r2SCAN run on Mn2GeSe4 (space group I-42m), uniaxial [001] strain of -0.8% (remark: doubtful: it relaxed to a cell whose proportions differ from the given one's by over 8%) finished: net magnetization = 0.00 μ_B/atom
WC run on Nb2W2CN2 (space group Imm2), on the lattice of Nb2Cr2CN2 finished: calculated bandgap energy = 0.00 eV
r2SCAN run on GaY3Se2 (space group Immm) finished: electronic density of states near the Fermi level (within about 0.2 eV) = 0.204 states/eV per atom
PBEsol run on Ga2In2NSb3 (space group P3m1) (remark: without LO-TO splitting) finished: highest phonon wavenumber at q = 0 (without LO–TO splitting) = 520 cm⁻¹